Calculated properties

At the HSE06 on r2SCAN geometries level, an O atom (bonded to 3 Ga; 1.74 Å from the defect) at interstitial H (charge -1; as a hydroxyl; nearest metals Ga at 2.4 Å, In at 2.6 Å, In at 2.7 Å, Ga at 2.7 Å and Ga at 2.9 Å) in low-density amorphous InGaZnO4 (5.53 g/cm³) (remark: such values missed their lab check; a learned potential made the glass; metals trap two of the electrons, and in HSE06 such forms are almost never as stable as charge +1; the sign means little, as η is near 1) shows a C_Q(¹⁷O) of -4.71 MHz.